Calculated properties

Compound; System; Functional; Remark; Result
the transition state of the gas-phase abstraction CuCl + CH3 → Cu + CH3Cl; doublet path; ωB97X-D3(BJ); -; "imaginary-mode wavenumber (magnitude) 569 cm-1; d(Cu–C) of the additional bond between the reactants 4.40 angstrom; Cu-C Mayer bond order (extra bond between the reactants) 0.20; net Hirshfeld charge on the first reactant moiety -0.05 e; sum of atomic spin populations over the first reactant 0.46"
gaseous allyl; name: allyl radical; binary-encounter-Bethe (BEB) theory on Hartree-Fock orbitals with an ωB97M-V threshold; not checked against measurements; "total electron impact ionisation cross-section at 70 eV 7.40 Å²; total electron impact ionisation cross-section at 100 eV 7.19 Å²; total electron impact ionisation cross-section at 200 eV 5.67 Å²; total electron impact ionisation cross-section at 500 eV 3.30 Å²; total electron impact ionisation cross-section at 1000 eV 2.00 Å²"